Simulation summary

According to DFT-PBE, TiPd3Si3Ge (Pm) has a mean distance from the Pd site to its first shell of neighbours of 2.709 Å.
At the DFT-PBEsol level, ZrPd3Si3Ge (Pm) shows a mean distance from the Pd site to its first shell of neighbours of 2.650 Å.